Task: estimate the LAK ΔSCF on r2SCAN geometries result for an In atom (with a share of the trapped electrons; neighbours O at 2.10, 2.16 and 2.29 Å; nearest metal Ga at 2.80 Å; 1.72 Å from the defect) at an O vacancy holding one H (charge -1; as H on metal; the missing O was bonded to 1 In, 1 Ga and 1 Zn; nearest metals In at 1.7 Å, Ga at 1.8 Å, Zn at 2.1 Å, Zn at 2.8 Å and Ga at 3.1 Å) in non-crystalline InGaZnO₄ formed by cooling at 3 kelvin per picosecond (remark: not checked against measurements; a learned potential made the glass; metals trap two of the electrons, and in HSE06 such forms are almost never as stable as charge +1; without the cell's charged background, about 0.2 eV higher per unit of positive charge).
Answer: indium 3d core-level binding energy minus its mean value in the film without defects -0.07 eV